Task: estimate the PBEsol result for orthorhombic In$_{3}$P$_{2}$As in Pmm2 (remark: without LO-TO splitting).
Answer: top zone-centre optical mode 327 1/cm

Q: What does r²SCAN give for cubic Cs$_{2}$AuPbF$_{6}$ in Fm$\bar{3}$m?
A: The electronic DOS in a window of about ±0.2 eV centered on the Fermi energy is 0.171 states/eV per atom.